Li3MgSn4 (space group P4/mmm) by r2SCAN meta-GGA => Allen-Dynes logarithmic average frequency ωln calculated with the r2SCAN functional 11.5 meV, London magnetic penetration depth of the defect-free crystal from r2SCAN 29 nm, r2SCAN superconducting coherence length in the clean limit 1020 nm, relative width of the superconducting gap distribution on the Fermi surface (r2SCAN functional) 36 %, electron–phonon coupling constant times mean square phonon energy in r2SCAN 126 meV²
PtCuAl2 (space group Fm-3m) by r2SCAN meta-GGA => Allen-Dynes logarithmic average frequency ωln calculated with the r2SCAN functional 12.0 meV, London magnetic penetration depth of the defect-free crystal from r2SCAN 31 nm, r2SCAN superconducting coherence length in the clean limit 6519 nm, electron–phonon coupling constant times mean square phonon energy in r2SCAN 144 meV²
LiSn2Se3 (space group Immm) by r2SCAN meta-GGA => Allen-Dynes logarithmic average frequency ωln calculated with the r2SCAN functional 9.7 meV, London magnetic penetration depth of the defect-free crystal from r2SCAN 81 nm, r2SCAN superconducting coherence length in the clean limit 26 nm, relative width of the superconducting gap distribution on the Fermi surface (r2SCAN functional) 28 %, electron–phonon coupling constant times mean square phonon energy in r2SCAN 166 meV²
LaCu3Al2 (space group Cmmm) by r2SCAN meta-GGA => Allen-Dynes logarithmic average frequency ωln calculated with the r2SCAN functional 16.7 meV, electron–phonon coupling constant times mean square phonon energy in r2SCAN 148 meV²
Zr3HgAl (space group Cmmm) by r2SCAN meta-GGA => Allen-Dynes logarithmic average frequency ωln calculated with the r2SCAN functional 14.0 meV, London magnetic penetration depth of the defect-free crystal from r2SCAN 85 nm, r2SCAN superconducting coherence length in the clean limit 283 nm, relative width of the superconducting gap distribution on the Fermi surface (r2SCAN functional) 36 %, electron–phonon coupling constant times mean square phonon energy in r2SCAN 140 meV²
ZrCu2Cd (space group Fm-3m) by r2SCAN meta-GGA => Allen-Dynes logarithmic average frequency ωln calculated with the r2SCAN functional 13.0 meV, electron–phonon coupling constant times mean square phonon energy in r2SCAN 60 meV², μ₀H_c(0 K) 0 mT
PtAu2 (space group I4/mmm) by r2SCAN meta-GGA => Allen-Dynes logarithmic average frequency ωln calculated with the r2SCAN functional 8.7 meV, twice the first moment of the Eliashberg function α²F(ω) 22 meV²
LiPdH (space group P4/mmm) by r2SCAN meta-GGA => Allen-Dynes logarithmic average frequency ωln calculated with the r2SCAN functional 37.4 meV, London magnetic penetration depth of the defect-free crystal from r2SCAN 40 nm, r2SCAN superconducting coherence length in the clean limit 1901 nm, relative width of the superconducting gap distribution on the Fermi surface (r2SCAN functional) 253 %, electron–phonon coupling constant times mean square phonon energy in r2SCAN 1262 meV², μ₀H_c(0 K) 3 mT
CaYSi4 (space group I-4m2) by r2SCAN meta-GGA => Allen-Dynes logarithmic average frequency ωln calculated with the r2SCAN functional 18.8 meV, London magnetic penetration depth of the defect-free crystal from r2SCAN 53 nm, r2SCAN superconducting coherence length in the clean limit 256 nm, relative width of the superconducting gap distribution on the Fermi surface (r2SCAN functional) 41 %, electron–phonon coupling constant times mean square phonon energy in r2SCAN 362 meV²
SrAuSi3 (space group I4mm) by r2SCAN meta-GGA => Allen-Dynes logarithmic average frequency ωln calculated with the r2SCAN functional 18.7 meV, London magnetic penetration depth of the defect-free crystal from r2SCAN 47 nm, r2SCAN superconducting coherence length in the clean limit 636 nm, relative width of the superconducting gap distribution on the Fermi surface (r2SCAN functional) 53 %, electron–phonon coupling constant times mean square phonon energy in r2SCAN 310 meV²
CaBeSi (space group P-6m2) by r2SCAN meta-GGA => Allen-Dynes logarithmic average frequency ωln calculated with the r2SCAN functional 29.7 meV, London magnetic penetration depth of the defect-free crystal from r2SCAN 69 nm, r2SCAN superconducting coherence length in the clean limit 1036 nm, relative width of the superconducting gap distribution on the Fermi surface (r2SCAN functional) 104 %, electron–phonon coupling constant times mean square phonon energy in r2SCAN 595 meV², μ₀H_c(0 K) 4 mT
LaPt (space group Cmcm) by r2SCAN meta-GGA => Allen-Dynes logarithmic average frequency ωln calculated with the r2SCAN functional 8.4 meV, London magnetic penetration depth of the defect-free crystal from r2SCAN 45 nm, r2SCAN superconducting coherence length in the clean limit 1666 nm, electron–phonon coupling constant times mean square phonon energy in r2SCAN 45 meV²
Ti4GaAlN2 (space group P-6m2) by r2SCAN meta-GGA => Allen-Dynes logarithmic average frequency ωln calculated with the r2SCAN functional 31.2 meV, electron–phonon coupling constant times mean square phonon energy in r2SCAN 467 meV²
Hf3Tc3ZnGe2 (space group P-62m) by r2SCAN meta-GGA => Allen-Dynes logarithmic average frequency ωln calculated with the r2SCAN functional 13.1 meV, London magnetic penetration depth of the defect-free crystal from r2SCAN 119 nm, clean-limit coherence length 55 nm, relative width of the superconducting gap distribution on the Fermi surface (r2SCAN functional) 75 %, electron–phonon coupling constant times mean square phonon energy in r2SCAN 166 meV²
Ba2PtH6 (space group Fm-3m) by r2SCAN meta-GGA => Allen-Dynes logarithmic average frequency ωln calculated with the r2SCAN functional 16.3 meV, London magnetic penetration depth of the defect-free crystal from r2SCAN 142 nm, r2SCAN superconducting coherence length in the clean limit 1351 nm, electron–phonon coupling constant times mean square phonon energy in r2SCAN 3062 meV²
ZrBeSi (space group P63/mmc) by r2SCAN meta-GGA => Allen-Dynes logarithmic average frequency ωln calculated with the r2SCAN functional 30.1 meV, electron–phonon coupling constant times mean square phonon energy in r2SCAN 169 meV²